Simulation summary

adsorbed NH on silicon-terminated MoSi2(10-11) (hexagonal polymorph) was studied in rev-vdW-DF2, where its shortest adsorbate-to-substrate N–Si bond distance equals 1.83 Å, its shortest adsorbate-to-substrate N–Mo bond distance equals 2.25 Å and its intramolecular N–H bond length of the adsorbed species equals 1.02 Å.